DFT results

At the PBE level, Ag substituting for Na in RbNaH2O2 (Pm) (1 in 6) shows a substitutional energy of 2.22 eV.

According to HSE06@PBE, a (110) thin film of LiCl (with a thickness of about 7 Å) has an electron affinity of 1.39 eV.

At the PBE+D3(BJ) level, a nanosheet of InS (P6_3/mmc, #194) (4-layer-thick film) shows an electron affinity of 4.86 eV.

At the PBE level, NiAs-type CrSb(10-10) surface (7.0 Å thick) shows a surface energy γ of 0.92 J/m^2.

At the PBE level, HfZr2Si3O12 (P2) (remark: doubtful: it includes the strain energy of another functional's geometry) shows an enthalpy of mixing ΔH_mix from the P2 end members HfSiO4 and ZrSiO4 of -0.794 meV per atom.

In the lab, SiO2 (amorphous) shows an electron affinity of 0.9 eV (298 K). At the HSE06@PBE level, the (110) facet of orthorhombic tridymite (SiO2) (C222_1, #20) (13.0 Å thick) shows an electron affinity of 4.14 eV.

At the PBEsol level, YScIn2N4 (R3m, #160) shows a GH of 107.6 GPa, an isotropic Young's modulus in the Voigt–Reuss–Hill (VRH) scheme of 269.9 GPa, a C11 of 348.0 GPa and a C12 of 111.9 GPa.

At the PBEsol level, Na6SbBi(11-20) surface (P-6m2, #187) (8.0 Å thick) shows an average nearest-neighbour interatomic distance of 3.063 Å, a slab thickness d between the centres of the outermost atoms of 5.462 Å and a min. internuclear distance of 2.978 Å.